| Compound | Symmetry | Functional | Theoretical width of the largest electronic gap close to E$_F$ [eV] | Theoretical HOMO-LUMO gap [eV] |
|---|---|---|---|---|
| MgCd2Zn3O6 | Cm | HSE03 | 1.825 | 1.825 |